r2SCAN+rVV10 run on OH-terminated α-cristobalite SiO2(101) bearing 4.9 single Si–OH groups per square nanometer, C atom (in C2H7HfO2S; bonded to 3 H and O; one of 2 alike) of the adsorbed product of the step O-Hf(OMe)3* + H2S → O-Hf(OMe)2(SH)* + MeOH (earlier: Hf(OMe)4 monomer binds at O-H and loses OMe as MeOH), coverage = 0.61/nm2 (remark: the product may have lower forms) finished: bond length C-H = 1.09 Å, bond length C-O = 1.42 Å, height above the adsorbate-free surface's top heavy atom = 1.3 Å